Crystal; Space group; Functional; Result
Ba3K2RbP3; Amm2, #38; r2SCAN+rVV10; "density 3.74 g/cm³; energy above the convex hull of competing phases 79 meV per atom; atomization energy per atom 3.04 eV atom⁻¹"
Zn(NH3)CN2; Fdd2, #43; r2SCAN+rVV10; average volume per atom 10.5 Å³/atom